Within a photovoltaic cell's simulation (drift-diffusion from r2SCAN+rVV10 and HSE06, with an input set by hand), chalcopyrite copper aluminum diselenide (I-42d) (light: 450, lifetime: 1, gap: HSE06, bands: semilocal, shift: 0.34) (remark: with an input set by hand) is found to have a laser power converter efficiency at a wavelength of 450 nm of 55.1 %, a Voc (450 nm laser) of 2.15 V, a short-circuit current per unit incident power under 450 nm laser illumination of 318 mA/W and a FF (laser, λ = 450 nm) of 81 %.

Ca2MgCdAs2I2 (P3m1) (light: 450, lifetime: 1, gap: HSE06, bands: semilocal) was studied in a photovoltaic cell's simulation (drift-diffusion, with HSE06's gap and AMSET on r2SCAN's bands), where its laser power converter efficiency at a wavelength of 450 nm equals 45.4 %, its Voc (450 nm laser) equals 1.47 V, its short-circuit current per unit incident power under 450 nm laser illumination equals 357 mA/W and its FF (laser, λ = 450 nm) equals 86 %.

Within a photovoltaic cell's simulation (drift-diffusion, with HSE06's gap and AMSET on r2SCAN's bands), AlMg2CuTe4 (I-4) (light: 450, lifetime: 1, gap: HSE06, bands: semilocal) is found to have a laser power converter efficiency at a wavelength of 450 nm of 58.6 %, a Voc (450 nm laser) of 1.89 V, a short-circuit current per unit incident power under 450 nm laser illumination of 359 mA/W and a FF (laser, λ = 450 nm) of 86 %.

Within a photovoltaic cell's simulation (drift-diffusion, with HSE06's gap and AMSET on r2SCAN's bands), ZnMg2Te3 (Cmc2_1) (light: 450, lifetime: 1, gap: HSE06, bands: semilocal) is found to have a laser power converter efficiency at a wavelength of 450 nm of 57.2 %, a Voc (450 nm laser) of 2.22 V, a short-circuit current per unit incident power under 450 nm laser illumination of 309 mA/W and a FF (laser, λ = 450 nm) of 83 %.

Within a photovoltaic cell's simulation (drift-diffusion, with HSE06's gap and AMSET on r2SCAN's bands), ordered MgSn0.6Ge0.4P2 (I-4) (light: 450, lifetime: 1, gap: HSE06, bands: semilocal) is found to have a laser power converter efficiency at a wavelength of 450 nm of 56.2 %, a Voc (450 nm laser) of 1.77 V, a short-circuit current per unit incident power under 450 nm laser illumination of 360 mA/W and a FF (laser, λ = 450 nm) of 88 %.

Al2Te5 (C2/m) was studied in a photovoltaic cell's simulation (drift-diffusion, with HSE06's gap and AMSET on r2SCAN's bands), where its laser power converter efficiency at a wavelength of 450 nm equals 29.7 %, its FF (laser, λ = 450 nm) equals 83 %, its short-circuit current per unit incident power under 450 nm laser illumination equals 363 mA/W and its Voc (450 nm laser) equals 0.99 V.

ordered LiIn0.5Al0.5Te2 (I-4) (light: 450, lifetime: 1, gap: HSE06, bands: semilocal) was studied in a photovoltaic cell's simulation (drift-diffusion, with HSE06's gap and AMSET on r2SCAN's bands), where its laser power converter efficiency at a wavelength of 450 nm equals 58.7 %, its Voc (450 nm laser) equals 1.89 V, its short-circuit current per unit incident power under 450 nm laser illumination equals 358 mA/W and its FF (laser, λ = 450 nm) equals 87 %.

Within a photovoltaic cell's simulation (drift-diffusion, with G0W0's gap and AMSET on r2SCAN's bands), TeS7 (P2_1) (light: 450, lifetime: 1, gap: G0W0, bands: semilocal) is found to have a laser power converter efficiency at a wavelength of 450 nm of 0.00 %.

CuCsS (Cmcm) (light: 450, lifetime: 1, gap: HSE06, bands: semilocal) was studied in a photovoltaic cell's simulation (drift-diffusion, with HSE06's gap and AMSET on r2SCAN's bands), where its laser power converter efficiency at a wavelength of 450 nm equals 62.7 %, its Voc (450 nm laser) equals 2.11 V, its short-circuit current per unit incident power under 450 nm laser illumination equals 356 mA/W and its FF (laser, λ = 450 nm) equals 83 %.

Within a photovoltaic cell's simulation (drift-diffusion, with HSE06's gap and AMSET on r2SCAN's bands), ordered MgSn0.5Ge0.5P2 (I-4) (light: 450, lifetime: 1, gap: HSE06, bands: semilocal) is found to have a laser power converter efficiency at a wavelength of 450 nm of 55.3 %, a Voc (450 nm laser) of 1.76 V, a short-circuit current per unit incident power under 450 nm laser illumination of 355 mA/W and a FF (laser, λ = 450 nm) of 88 %.

ZnPb7Cs8O12 (R3) (light: 450, lifetime: 1, gap: HSE06, bands: semilocal) was studied in a photovoltaic cell's simulation (drift-diffusion, with HSE06's gap and AMSET on r2SCAN's bands), where its laser power converter efficiency at a wavelength of 450 nm equals 54.4 %, its Voc (450 nm laser) equals 1.77 V, its short-circuit current per unit incident power under 450 nm laser illumination equals 349 mA/W and its FF (laser, λ = 450 nm) equals 88 %.